At the r2SCAN+rVV10 level, the band of the Si-O stretch of OH bonded to Si (mixed with the bend of OH bonded to Si; motion of the slab's own bonds; the higher in wavenumber of 2 such; one mode per cell) at the reacting site before the step O-SiHCl2* + H2O → O-SiHCl(OH)* + HCl (earlier: SiHCl3 binds at O-H and loses Cl as HCl) on amorphous SiO2 with 4.1 OH per nm² (1.5 nm² cell) (remark: not checked against measurements; one small patch, and a learned potential made the glass) shows an infrared intensity I⊥ (per cell, field perpendicular to the surface plane) of 0.5 km/mol.